Calculated properties

| formula | system | functional | remark | result |
|---|---|---|---|---|
| gas-phase protolysis Co(tmeda)Cl2 + N2H4 → Co(NH2NH)(tmeda)Cl + HCl | tmeda: tetramethylethylenediamine | ωB97X-D3(BJ) | - | Co-N distance (new bond, first product) 1.87 Å; Mayer's bond order for the new cobalt-nitrogen bond in the first-listed product 0.87; Hirshfeld atomic charge of cobalt in product 1 0.25 e; length of the newly formed H–Cl bond in the second product 1.28 Å; Mayer bond order of the second product's new hydrogen–chlorine bond 0.99 |
| gaseous Co(tBu-dad)⁺ | triplet, cation of: (1,4-di-tert-butyl-1,4-diazabutadiene)cobalt | ωB97X-D3(BJ) | - | Co–N interatomic distance (central atom to ligand) 2.018 Å; bond angle ∠(N–Co–N) 83 deg |
| gaseous Co(iPr-fmd)2 | iPr-fmd: N,N'-diisopropylformamidinato | PBE0-D3(BJ) | - | Co-L bond length (L bound through N) 2.025 Å; q_IAO of the central Co 1.20 e; net Bader charge on the Co center 1.23 e |
| gaseous Co(NH2)(chd)⁻ | quartet, anion of: amido(1,3-cyclohexadiene)cobalt | ωB97X-D3(BJ) | a ground state's spin is unsure | distance between Co and N 1.928 Å; shortest distance from the central cobalt atom to a ligand carbon atom 2.110 Å; longest Co–C distance from the central atom to a ligand 2.200 Å; N-Co-chd angle 154 degrees |